Task: estimate the DFT-r2SCAN result for the N 1s core level of Ti3MoN4 (Pm-3m) (reference: TiN, in space group 225).
Answer: electron binding energy with the Fermi level taken as zero 397.31 eV, core-level ΔEb 0.14 eV, core-level shift in the initial-state approximation 0.26 eV and final-state screening contribution to the chemical shift -0.11 eV

Task: estimate the DFT-r2SCAN result for orthorhombic BiFeSe (Pbca).
Answer: square root of the a-axis mean-square displacement of Bi at 298 K 0.096 Å, √⟨u_b²⟩ of Bi at 298 K 0.100 Å, rms displacement of Bi along c at 298 K 0.101 Å, square root of the a-axis mean-square displacement of Fe at 298 K 0.098 Å, √⟨u_b²⟩ of Fe at 298 K 0.098 Å and rms displacement of Fe along c at 298 K 0.102 Å

Q: What does DFT-r2SCAN give for trigonal AgAsIrO₆ (P3̄1c)?
A: The averaged Ag self-IFC is 87 N/m, the averaged Ir self-IFC is 680 N/m, the averaged As self-IFC is 387 N/m and the averaged O self-IFC is 223 N/m.

Task: estimate the DFT-r2SCAN result for tetragonal S₄V₅ (I4/m).
Answer: computed band gap 0.00 eV